Computed values

compound	case	method	remark	lg of the substrate-to-substrate uptake rate ratio, Ru(0001) divided by SiOCH, T = 250 °C	lg of the substrate-to-substrate uptake rate ratio, Ru(0001) divided by SiOCH, T = 350 °C
bare Ru(0001) versus methylated amorphous SiO2 (a model of SiOCH), with 2.8 Si-CH3 and 1.4 OH per nm²	initial uptake of bis(ethylcyclopentadienyl)ruthenium after the inhibitor 1,2-ethanedithiol (100 Pa; a layer with a one-molecule gap in each cell wherever it stays), precursor at 10 Pa	transition-state theory on r2SCAN+rVV10 (no better than guessing on published processes)	this method missed its lab check on sticking probabilities; first steps on ideal surfaces, not a film's selectivity; one patch of a glass that a learned potential made; the slab may have a lower form; this approach missed its lab check on selectivity; uptake on Ru(0001) may be too high; uptake on SiOCH may be too high	18.6	15.6